Computed values

At the r2SCAN level, GaN with dual cation substitution by Be (12.5%) and Si (12.5%) in the layered-hexagonal (h-BN-type) phase, layers held planar (stress-free, one quasi-random Ga36Be6Si6N48 cell) (remark: not checked against measurements) shows a lattice constant a of 3.211 Å and a lattice constant c of 4.734 Å. According to rev-vdW-DF2, the surface reaction MoO$_{2}$Br$_{2}$(ads) + Al(ads) → MoO$_{2}$Br(ads) + AlBr(ads) on Mo(321) bearing 5.4 preadsorbed Al per nm² (1.11 nm² cell) (remark: this method missed its lab check on clean surfaces' barriers) has an energy of the transition state less that on the clean surface, both relative to the gas of 1.30 eV. According to ωB97M-V/SMD//B3LYP-D4, aqueous-phase rupture of the Si–O linkage in Si(OSiH$_{3}$)(OH)$_{2}$-OH, a cluster mimicking SiO$_{2}$, by HF$_{2}$⁻ in the presence of NH$_{4}$⁺ (3 further explicit waters, etchant at 1 mol/L, its parts already together, associative path) (remark: this method missed its lab check; the vibrations don't confirm a saddle) has an electronic energy of the second transition state relative to the separated reactants (H transfer) of -25.2 kJ/mol. According to r2SCAN on r2SCAN+rVV10 geometries, an O atom (in Cl2MoO2; bonded to Mo, and to Si of the surface) of reacted MoO2Cl2 (turned into BrCl2MoO2 (with Br from the slab, on Si)) on Si(100)-(2×1), with one Br on each dimer atom (coverage 0.85 per nm²) (remark: other products may be lower; less sure, as electrons probably drifted into a level that the hole pulls down) has a Bader charge of O (with the core hole, counting its charge) of -0.84 e and an adsorbate's gain of Bader electrons with the core hole (which overstates the charge transfer) of 0.48. According to RPBE, Sb diffusing along the (10$\bar{1}$2)[1$\bar{2}$10] STGB of hcp Ru (remark: the same calculation in r2SCAN missed its lab check) has an energy of the substitutional Sb above the most stable state of Sb there of 0.00 eV and an energy of the pair of substitutional Sb and a vacancy on Ru sites above the most stable state of Sb there of 0.85 eV. At the DD-RSH-CAM level, K on Zn's site in Zn4SeS3 [P-43m] (an ordered alloy) (remark: a lower state may be missing; a charge may not be stable; this method missed its lab check) shows a transition level above valence band (+1/0) of 0.79 eV, a transition level below conduction band (+1/0) of 2.92 eV, a transition level above valence band (0/-1) of 0.85 eV and a transition level below conduction band (0/-1) of 2.86 eV. At the B3LYP-D4/C-PCM level, transition state no. 3 for Si-N bond cleavage of the silicon nitride cluster model Si(NHSiH$_{3}$)$_{2}$F-NHSiH$_{3}$ by aqueous H$_{3}$O⁺-assisted acid hydrolysis (3 further explicit waters, etchant at 1 mol/L, associative path; at this point: H transfer) shows a Si-N distance (bond to the leaving group) of 1.990 Å. According to PBEsol, the band of the bend of OH bonded to Ga and In (the lower in wavenumber of 2 such; one mode per cell) at the reacting site after the step O-H* + O-Si(SiCl3)Cl2* → (O)2Si(SiCl3)Cl* + HCl (earlier: Si2Cl6 binds at O-H and loses Cl as HCl; SiCl3 = trichlorosilyl) on amorphous InGaZnO$_{4}$ with 6.9 OH/nm² (1.2 nm² cell) (remark: not checked against measurements; one small patch, and a learned potential made the glass; another conformer than in r2SCAN+rVV10; a dipole slope is far from the other methods'; the product may have lower forms; less sure, as it couples to atoms that were held; rough, from few k-points) has an infrared intensity (per cell, summed over both in-plane directions) of 37 km/mol. At the PBEsol ΔSCF on r2SCAN+rVV10 geometries level, a Sb atom (in C6H18Cl2GeSbSi2; bonded to Ge and 2 Si) of the adsorbed product of the step O-GeCl3* + Sb(SiMe3)3 → O-GeCl2(Sb(SiMe3)2)* + SiMe3Cl (earlier: GeCl4 binds at O-H and loses Cl as HCl) on α-cristobalite SiO2(101) with 4.9 single silanols per nm² (coverage 0.61 per nm²) (remark: its lab check passed, but had no case like this; its calibration, in a metal, may not carry over; the product may have lower forms; less sure, as electrons probably drifted into a level that the hole pulls down) shows a core-level Sb 3d5/2 binding energy (from the vacuum level of the adsorbate-free surface, calibrated to one measured line) of 533.95 eV. According to r2SCAN on HSE06 geometries, a silver dopant on a titanium site (Ag$_\text{Ti}$) in antiferrodistortive strontium titanate (charge -1, spin 1, about C1 symmetry, nucleus: Ti with 6 O at 1.88 to 2.04 Å, 3.94 Å from the atom with the most spin) (remark: not checked against measurements; some of the distortion may be the host's own) has a quadrupole coupling eQVzz/h of ⁴⁷Ti of -19.3 MHz. At the DD-PBE0 on HSE06 geometries level, interstitial hydrogen next to interstitial hydrogen (H$_\text{i}$–H$_\text{i}$) in tetragonal zirconium silicate [I4$_{1}$/amd, tetragonal] (charge +1, spin 1/2, about C1 symmetry, nucleus: Si with 4 O at 1.60 to 1.69 Å, 3.87 Å from the atom with the most spin) (remark: this charge is never the stable one) shows a net spin on the atom (in its Voronoi cell) of 0.001 electrons. At the TASK on r2SCAN geometries level, P-site-doped GaP (F-43m) with 7.7×10²⁰ C atoms per cm³ (3.12% of that sublattice) (periodic array of neutral dopants, at the undoped r2SCAN lattice, no spin-orbit coupling) (remark: the same calculation in HSE06 missed its lab check) shows a calculated change in the band gap on doping (between the host-like band edges) of 0.002 eV.